{"formula": "a shorted capacitor of polar (Pca21) Hf0.5Zr0.5O2 (111) between Rh(111) electrodes", "case": "6 cation planes thick, ordered alloy, fcc Rh strained to fit the film, abrupt single-domain model, polarization counted from cubic fluorite, polarized from bottom to top, with one O vacancy just above cation plane 1 from the bottom (by its place in the cubic fluorite), on a site that is threefold in the bulk, one per 45 Å², neutral cell, planes counted from the interface that the polarization points away from", "xc": "r2SCAN+rVV10", "remark": "not checked against measurements; the vacancy moved to another sort of site, and these values are for that one", "out-of-plane polar cation–anion displacement in cation layer 1 [Å]": 0.12, "out-of-plane polar cation–anion displacement in cation layer 2 [Å]": 0.17, "out-of-plane polar cation–anion displacement in cation layer 3 [Å]": 0.18, "out-of-plane polar cation–anion displacement in cation layer 4 [Å]": 0.18, "out-of-plane polar cation–anion displacement in cation layer 5 [Å]": 0.18, "out-of-plane polar cation–anion displacement in cation layer 6 [Å]": 0.24}
{"formula": "orthorhombic (Pca2_1) Hf0.5Zr0.5O2(111) ferroelectric capacitor with Ru(0001) electrodes at zero bias", "case": "6 cation planes thick, ordered alloy, hcp Ru strained to fit the film, abrupt single-domain model, polarization counted from cubic fluorite, with Zr in place of all the outermost cations at its top interface, polarized toward the top interface, planes counted from the interface that the polarization points away from", "xc": "r2SCAN+rVV10", "remark": "not checked against measurements", "out-of-plane polar cation–anion displacement in cation layer 1 [Å]": 0.16, "out-of-plane polar cation–anion displacement in cation layer 2 [Å]": 0.19, "out-of-plane polar cation–anion displacement in cation layer 3 [Å]": 0.18, "out-of-plane polar cation–anion displacement in cation layer 4 [Å]": 0.18, "out-of-plane polar cation–anion displacement in cation layer 5 [Å]": 0.18, "out-of-plane polar cation–anion displacement in cation layer 6 [Å]": 0.23}